Simulation summary

Task: estimate the RPBE ΔSCF on r²SCAN+rVV10 geometries result for a surface Ir atom (bonded to 9 Ir, and to N of the adsorbate; 1.1 Å below the adsorbate-free surface's top heavy atom) beside intact adsorbed trisilylamine on Ir(111), with a quarter layer of O in fcc hollows (2×2) (coverage 0.98 per nm²) (remark: its lab check passed, but had no case like this; at best metastable, as a reacted form is lower).
Answer: Ir 4f7/2 core-level binding energy relative to E_F (calibrated against one experimental peak) 60.33 eV and Ir 4f7/2 core-level shift with respect to the substrate line -0.47 eV